First-principles data

compound & theory & remark & forward barrier E_a,fwd, referenced to the adsorbed reactant [eV] & E_TS relative to the gas-phase reactant [eV] \\
\hline
the reaction HI* → H* + I* on Mo(110) & RPBE//rev-vdW-DF2 & the saddle is mainly another motion than the bond's breaking & 0.04 & -0.27 \\